DFT results

NiBaC2 [P4/nmm, tetragonal]
functional: r2SCAN+rVV10
net moment: 0.0 μB/atom

MgCrF4 [Cc]
functional: r2SCAN+U
net moment: 0.0 μB/atom

Cd4NaAs3 [R-3m, rhombohedral]
functional: r2SCAN
net moment: 0.0 μB/atom

Sr3CdPb2 [P-3m1]
functional: PBE
net moment: 0.0 μB/atom

Ni12Fe5La2 [R32, rhombohedral]
functional: r2SCAN
net moment: 1.1 μB/atom

MnS2 [Pnnm, orthorhombic]
functional: PBE
net moment: 0.0 μB/atom

Co2Rb5S5 [P21/m, monoclinic]
functional: r2SCAN
net moment: 0.1 μB/atom

TlSc2F7 [Cmmm]
functional: r2SCAN+rVV10
net moment: 0.0 μB/atom

Rh2Ra7O11 [I4/mmm, tetragonal]
functional: PBEsol
net moment: 0.0 μB/atom

Y2Co5B4 [Fmmm]
functional: r2SCAN
net moment: 0.0 μB/atom

Sn3PtLi4 [R-3m, rhombohedral]
functional: r2SCAN
net moment: 0.0 μB/atom

triclinic Mg2B2O5
functional: r2SCAN+rVV10
net moment: 0.0 μB/atom

ZnCo7 [Im-3m, cubic]
functional: r2SCAN
net moment: 1.6 μB/atom

VRbCs2Cl6 [Fm-3m, cubic]
functional: r2SCAN+U
net moment: 0.2 μB/atom

Ir4Mg5Tm [P4/m, tetragonal]
functional: r2SCAN
remark: 4f moments left out
net moment: 0.0 μB/atom

Tl2LiBr6 [P-1, triclinic]
functional: r2SCAN
net moment: 0.0 μB/atom

NeTl2Ca3O4 [R-3m, rhombohedral]
functional: r2SCAN+rVV10
net moment: 0.0 μB/atom

AgRbSiP2 [Fmmm, orthorhombic]
functional: r2SCAN
net moment: 0.0 μB/atom

CsCu2F5 [C2/c]
functional: r2SCAN
net moment: 0.0 μB/atom

PtSeBr [C2/m, monoclinic]
functional: HSE06+D3
net moment: 0.0 μB/atom

TlLaMo2O8 [I-4]
functional: r2SCANh
net moment: 0.0 μB/atom

Föppl-structure LiO
functional: PBE
net moment: 0.0 μB/atom

Fe6Ba2O11 [R3, rhombohedral]
functional: r2SCAN+U
net moment: 0.0 μB/atom

WLu2O6 [P312, trigonal]
functional: r2SCAN
net moment: 0.0 μB/atom

CsBr [F-43m, cubic]
functional: r2SCAN+rVV10
net moment: 0.0 μB/atom

TiO2 [I-42d, tetragonal]
functional: r2SCAN
net moment: 0.0 μB/atom

NiMnY [C2/m, monoclinic]
functional: r2SCAN
remark: the magnetic order is undecided
net moment: 0.0 μB/atom

CuZr5P3 [Amm2, orthorhombic]
functional: r2SCAN
net moment: 0.0 μB/atom

FeLi2O3 [P-1, triclinic]
functional: r2SCAN+U
net moment: 0.0 μB/atom

Ga3Au6Rh2 [I4/mmm, tetragonal]
functional: r2SCAN
net moment: 0.0 μB/atom

wurtzite-derived ZnSiN2
functional: HSE06
net moment: 0.0 μB/atom

Ti2AgLa5O7S5 [Pnma, orthorhombic]
functional: r2SCAN
net moment: 0.0 μB/atom